PbSn2O6 (space group Cm, No. 8) by DFT-r2SCAN => formation enthalpy -1.50 eV per atom
NiCs2F5 (space group P4/mmm, No. 123) by DFT-HSE06 => formation enthalpy -2.53 eV per atom
Pd2In5Sr (space group Immm, No. 71) by r2SCAN+D3(BJ) => formation enthalpy -0.56 eV per atom
Zn4MgSe5 (space group I-4m2, No. 119) by PET-MAD-S 1.6 (machine-learned potential) => formation enthalpy -0.99 eV per atom